Simulation summary

An O atom (bonded to 3 Ga; 3.29 Å from the defect) at an O vacancy holding one H (charge +1; as H on metal; the missing O was bonded to 3 Ga; nearest metals Ga at 1.8 Å, Ga at 2.1 Å, Ga at 2.9 Å, Ga at 3.1 Å and Ga at 3.7 Å) in amorphous Ga-Zn-O with Ga:Zn = 5:1 was studied in DFT-r2SCAN (remark: not checked against measurements; a learned potential made the glass; includes a lasting rearrangement of the glass; without the cell's charged background, about 0.2 eV higher per unit of positive charge; with the core hole its sign may differ), where its O 1s XPS binding energy shift (initial-state approximation) referenced to the mean of all O sites in the defect-free film equals 0.24 eV and its initial-state O 1s core-level shift (CLS) from the same atom's binding energy in the pristine structure equals -0.08 eV.
The reaction Zr* + 4 F* + Ga(NMe2)3(g) → Zr vacancy + ZrF3(NMe2)(g) + GaF(NMe2)2(g) at a top Zr atom (originally bonded to 6 F) on amorphous ZrF4 model (in-plane supercell area: 1.39 nm2) was studied in RPBE//r²SCAN+rVV10 (remark: r2SCAN+rVV10 missed its lab check on which materials etch; one site of one small amorphous model), where its overall reaction energy per atom removed equals 1.62 eV.
Co diffusion along the Σ27 (115)[1-10] symmetric tilt grain boundary in fcc Cu was studied in RPBE (remark: the same calculation in r2SCAN missed its lab check), where its E(substitutional Co) − E(most stable Co state there) equals 0.00 eV, its relative energy of the substitutional Co–vacancy pair on Cu sites, referenced to the most stable Co state there equals 0.73 eV and its E(Co interstitial or interstitialcy) − E(most stable Co state there) equals 1.27 eV.
Aluminum at the yttrium position adjacent to germanium at the yttrium position in cubic Y2O3 (charge 0, spin 1/2, on the Y site with 6 O at a mean 2.28 Å and the Y site with 6 O at a mean 2.28 Å, about C1 symmetry, nucleus: O with 1 Ge at 1.89 Å and 3 Y at 2.37 to 2.47 Å, 1.89 Å from the atom with the most spin) was studied in DD-PBE0 on HSE06 geometries (remark: this charge is never the stable one), where its isotropic part of the ¹⁷O hyperfine tensor equals -64.3 MHz, its ¹⁷O dipolar hyperfine coupling T (A∥ = a_iso + 2T) equals -16.7 MHz, its e²qQ/h for ¹⁷O equals -4.99 MHz and its Voronoi atomic spin population ρ equals 0.104 electrons.
A Hf atom (bonded to 4 Cl, and to 2 O of the surface) of intact adsorbed HfCl4 on non-crystalline Ta2O5 carrying 4.7 OH per nm² of surface (θ = 0.79 nm⁻²) was studied in r²SCAN on r²SCAN+rVV10 geometries (remark: one small patch, and a learned potential made the glass; the surface is metastable, as it has a lower form), where its ground-state Bader charge of Hf equals 2.49 e, its Bader charge on core-ionised Hf, counting the hole's positive charge equals 2.53 e and its gain in QTAIM electron population of the adsorbate due to the core hole (exaggerates the charge transfer) equals 0.31.
An O atom (bonded to 1 Ga and 3 Zn; 2.31 Å from the defect) at an O vacancy (charge +2; the missing O was bonded to 2 Ga and 1 Zn; nearest metals Ga at 2.1 Å, Zn at 2.1 Å, Ga at 2.5 Å, Zn at 2.8 Å and Ga at 3.1 Å) in amorphous Ga-Zn-O with Ga:Zn = 2:1 was studied in DFT-r2SCAN (remark: such values missed their lab check; a learned potential made the glass; includes a lasting rearrangement of the glass), where its ¹⁷O quadrupole coupling C_Q (eQV_zz/h) equals 3.94 MHz and its quadrupole asymmetry parameter η equals 0.33.
Within LAK on r²SCAN geometries, a Ga atom (neighbours O at 1.82, 1.85 and 1.86 Å; H at 1.65 Å; nearest metal Ga at 3.01 Å; 1.65 Å from the defect) at an O vacancy holding one H (charge +1; as H on metal; the missing O was bonded to 1 Ga and 2 Zn; nearest metals Ga at 1.9 Å, Zn at 1.9 Å, Zn at 2.5 Å, Ga at 3.3 Å and Zn at 3.4 Å) in a-InGaZnO (In:Ga:Zn = 1:1:2) (remark: such values missed their lab check; a learned potential made the glass) is found to have a C_Q (e²qQ/h) of ⁷¹Ga of -9.0 MHz and a quadrupole asymmetry parameter η of 0.23.
aqueous-phase HCl attack cleaving the Hf–N linkage of the HfF3-NH2 cluster representing an oxidized hafnium nitride surface (1 M pre-complexed etchant, +3 explicit H2O, new metal-ligand bond forms first) was studied in DLPNO-CCSD(T)/CBS//B3LYP-D4 plus ωB97M-V/SMD solvation (remark: this method missed its lab check; includes the metal's uptake of water; the metal may hold too few waters), where its G(reactant complex) − G(separated reactants) at 25 °C equals -183.0 kJ/mol, its Gibbs free energy change at 25 °C from the separated reactants to transition state 1 (Hf-Cl bond-forming step) equals -150.2 kJ/mol, its free energy at 25 °C of the intermediate with the bond unbroken and a new non-aqua ligand on the metal centre, relative to the isolated reactants equals -185.5 kJ/mol, its relative Gibbs energy of TS2 (Hf-N cleavage and H transfer, 25 °C, separated reactants = 0) equals -140.5 kJ/mol and its ΔGPC relative to isolated reactants (T = 25 °C) equals -196.9 kJ/mol.
the splitting of surface-bound SiH3N(CH3)2 into surface-bound SiH2N(CH3)2 and H on the Ni/Si-terminated (111) face of NiSi already carrying 6.9 adsorbed chlorine atoms per square nanometer (periodic surface cell of 1.16 square nanometres) was studied in RPBE//rev-vdW-DF2 (remark: the surface itself rearranges; the layer rearranges into a higher form than its reference, and a lower one may exist), where its apparent activation energy relative to the gas-phase reactant equals 1.66 eV.
dissociative loss of Br from Al(N(CH3)2)2Br* to Al(N(CH3)2)2* + Br* on Al-terminated ZrAl3(110) of D0₂₃ type was studied in RPBE//rev-vdW-DF2 (remark: this method puts whole depositions too far uphill), where its reaction energy for separately adsorbed reactants and products equals -0.20 eV.
Within HSE06 on r²SCAN geometries, Ti_Ga at the perfect basal screw dislocation in GaN (P63mc) (Burgers vector 1/3⟨11-20⟩, line along ⟨11-20⟩, core structure: shuffle set, in the middle of a six-membered ring, one defect per 12.7 Å of line) (remark: the same calculation in r2SCAN missed its lab check in Si) is found to have a binding energy to the dislocation (positive = attractive) at a Fermi level 0.16 eV above the VBM of 0.56 eV and a binding energy to the dislocation (positive = attractive) at a Fermi level 2.98 eV above the VBM of 1.06 eV.
A Cl atom (bonded to Hf; one of 4 alike) of intact adsorbed HfCl4 on a-Si2N2O terminated by NH2 (1.7 nm⁻²), OH (3.4 nm⁻²) and NH (3.4 nm⁻²) (θ = 0.85 nm⁻²) was studied in PBEsol ΔSCF on r²SCAN+rVV10 geometries (remark: its lab check passed, but had no case like this; one small patch, and a learned potential made the glass; the surface is metastable, as it has a lower form), where its Cl 2p3/2 binding energy (referenced to the vacuum level of the adsorbate-free surface, calibrated to one measured line) equals 203.64 eV.